compound & case & theory & remark & average binding energy per atom of the supported cluster, free-atom reference (positive = bound) [eV] & ΔE of fission into supported clusters of size 2 and 2 [eV] \\
\hline
cluster of 4 Al atoms on the clean rutile TiO2(110) surface & lowest-energy structure found, unreacted with the surface & HSE06+D3(BJ)//r²SCAN+rVV10 & the same calculation in r2SCAN+rVV10 missed its lab check; an atom lies within the surface; the lowest form lies wholly beneath the top layer; depends on the slab's thickness & 5.06 & -0.48 \\